Computed values

TPSS run on Hf2ZrGeO8 in Amm2 finished: electron effective mass = 0.70 m0
r²SCAN run on scandium tantalate in I-4m2 (remark: doubtful) finished: electron effective mass = 0.52 m0
r²SCAN run on MgZnO2 in Pmc21, +1.6% uniaxial strain along [100], other dimensions held finished: electron effective mass = 0.30 m0
GGA-PBE run on Li5AgO2S in P4/mmm, [100] axis strained uniaxially by -0.75% (remark: doubtful) finished: electron effective mass = 0.77 m0